formula, space group, case, functional, result
ordered ZnAs₁.₂₅P₀.₇₅, "P1, triclinic", -, GW (G0W0 from r²SCAN), median energy of optical excitations 5.070 eV
TeSO₄, "Ima2, orthorhombic", -, DSH, median energy of optical excitations 9.323 eV
AlKSeS, "C2, monoclinic", -, DFT-HSE06, median energy of optical excitations 7.967 eV; excess enthalpy over a mechanical mixture of C2/c KAlS₂ and C2/c KAlSe₂ 3.509 meV/atom
NbBiSr₂O₆, "R3, rhombohedral", -, TASK, median energy of optical excitations 7.867 eV
Al3Ga3N5P, P1, -, B1WC, median energy of optical excitations 7.979 eV
In₂ZnGeN₄, "Fmm2, orthorhombic", -, DFT-HSE06, median energy of optical excitations 7.350 eV
V₂MgCa₂O₈, "R3̄m, rhombohedral", -, revTPSS, median energy of optical excitations 7.240 eV
ZnCdRb₂F₆, "Fm3̄m, cubic", "Cd-site Hg (Hg_Cd), 1/4 substitution", DFT-PBEsol, median energy of optical excitations 12.94 eV
PbHg₂BeS₄, "P4̄2m, tetragonal", -, optB86b-vdW, median energy of optical excitations 3.813 eV
La₄SOSe₄, "Amm2, orthorhombic", -, DFT-HSE06, median energy of optical excitations 5.705 eV
ordered Bi₂Se₀.₅Te₂.₅, "P2/m, monoclinic", -, DFT (LDA), median energy of optical excitations 1.928 eV
PtTiHf₂S₈, "P2/m, monoclinic", -, PBEsol0, median energy of optical excitations 5.096 eV
SnHfLi₄Na₄O₈, "P1̄, triclinic", -, DFT-HSE06, median energy of optical excitations 10.48 eV
cotunnite HfO₂, "Pnma, orthorhombic", -, rMS-RPBEl, median energy of optical excitations 9.117 eV
InSb₂O₄Br, "P4/mmm, tetragonal", -, DFT-r2SCAN, median energy of optical excitations 5.987 eV
β-TeO₃, -, -, DFT-r2SCAN, median energy of optical excitations 8.916 eV